First-principles data

## amorphous SiO2 slab bearing 4.1 OH per square nanometer of surface, band of the bend of CH bonded to two C and Hf (mixed with the C-C stretch of CH bonded to two C and Hf; the highest in wavenumber of 6 such; 2 modes per cell) at the reacting site after the step O-H* + (O)2Hf(C5H5)(NMe2)* → (O)3Hf(C5H5)* + HNMe2 (earlier: HfCp(NMe2)3 binds at O-H and loses NMe2 as HNMe2, then the grafted group loses NMe2 as HNMe2 to another O-H), cell covering 1.5 square nanometres
r2SCAN+rVV10 results
remark: not checked against measurements; one small patch, and a learned potential made the glass; the product may have lower forms
out-of-plane IR intensity per cell: 0.1 km/mol